At the DFT (r2SCAN) level, a (110)-oriented intermetallic Zr6Cu7Zn16 surface (Fm-3m) shows a surface energy of 1.7 J/m2.

At the DFT (r2SCAN) level, the (100) surface of Na3OI (Pm-3m) shows a surface energy of 0.3 J/m2.